{"compound": "BaGaSbF", "space_group": "P4/nmm", "system": "neutral N interstitial, 32-atom cell", "method": "rev-vdW-DF2", "remark": "doubtful", "DOS within ~0.4 eV of EF [states/eV per atom]": 0.167}
{"compound": "In2SnGeTe4", "space_group": "P2/m", "system": "Bi substituting for Te (next to 2 Ge, 3 In and 1 Sn), 12.5% Bi", "method": "mBEEF", "DOS within ~0.4 eV of EF [states/eV per atom]": 0.414}
{"compound": "hexagonal Mn5FeGe3", "space_group": "P63/mcm, No. 193", "system": "neutral Fe-site vacancy, 36-atom cell", "method": "optB86b-vdW", "DOS within ~0.4 eV of EF [states/eV per atom]": 0.855, "spin polarisation near the Fermi level [%]": -19.04, "total magnetic moment per cell [Bohr magnetons]": 59.68, "largest atomic spin magnetic moment [Bohr magnetons]": 2.875}
{"compound": "Ca2Mg2Ag3Au5In4", "space_group": "Cm", "method": "r2SCAN meta-GGA", "DOS within ~0.4 eV of EF [states/eV per atom]": 0.323, "formation energy referenced to the R-3m phases of CaMgAu4In2 and CaMgAg4In2 [meV/atom]": -24.50}
{"compound": "trigonal Sc3Ir2Co", "space_group": "P-3m1, No. 164", "method": "WC", "DOS within ~0.4 eV of EF [states/eV per atom]": 0.357, "largest atomic spin magnetic moment [Bohr magnetons]": 0.497}
{"compound": "orthorhombic Ti3CS", "space_group": "Cmcm, No. 63", "system": "neutral C-site vacancy, 30-atom cell", "method": "r2SCAN meta-GGA", "DOS within ~0.4 eV of EF [states/eV per atom]": 0.487}
{"compound": "ScCu2O4", "space_group": "I41/a", "system": "neutral He interstitial, 28-atom cell", "method": "r²SCAN+D3(BJ)", "DOS within ~0.4 eV of EF [states/eV per atom]": 0.216, "spin polarisation near the Fermi level [%]": 78.04, "total magnetic moment per cell [Bohr magnetons]": 3.998, "largest atomic spin magnetic moment [Bohr magnetons]": 0.528}
{"compound": "hexagonal Mg3Ir2RhSn3", "space_group": "P-62m, No. 189", "system": "neutral antisite Rh on the Ir sublattice, 27-atom cell", "method": "optPBE-vdW", "DOS within ~0.4 eV of EF [states/eV per atom]": 0.485}